Computed values

Pa2VS5 in C2/c by r²SCAN -> enthalpy of formation -1.8 eV per atom
Cs2PdBr5 in P4/mmm by HSEsol -> calculated minimum direct energy gap 1.47 eV, mass per unit volume 4.35 g/cm3, E_hull (compound itself excluded from the hull) 6 meV/atom
P2SeS2 in P43212 by HSE -> calculated VBM–CBM gap 2.8 eV
Sm2ReMnB4 in P21/m by r²SCAN (remark: 4f moments left out) -> magnetic moment per atom 0.0 μ_B/atom
Cs5K2Pb8 in R-3m by r²SCAN -> enthalpy of formation -0.3 eV per atom
ordered Rb0.5K0.5Te in P-62m by HSE -> calculated VBM–CBM gap 1.1 eV
NbO2 in P21/c, spin polarisation off by r2SCAN+rVV10 -> enthalpy of formation -2.8 eV per atom [experiment: NbO2 (I41/a): formation enthalpy = -796.2 kJ/mol (298 K)]
YAu2 in P6/mmm by GGA-PBE -> mass per unit volume 12.13 g/cm3, E_hull (compound itself excluded from the hull) 104 meV/atom, cohesion energy 4.20 eV per atom, D(EF) 0.69 per eV per atom